First-principles data

[HSE06] MgTi2Nb [P4/mmm]: density of states within about 0.4 eV of the Fermi level = 0.951 states/eV per atom
[PBEsol] Fe7Ir [P4/mmm]: density of states within about 0.4 eV of the Fermi level = 0.889 states/eV per atom, spin polarisation near the Fermi level = 19.64 %, largest spin moment on one atom = 2.520 μB
[HSE06] Mg2YAu [F-43m]: density of states within about 0.4 eV of the Fermi level = 0.396 states/eV per atom
[r2SCAN] SrAg3Ga2 [P-1], neutral interstitial C, 24-atom cell: density of states within about 0.4 eV of the Fermi level = 0.396 states/eV per atom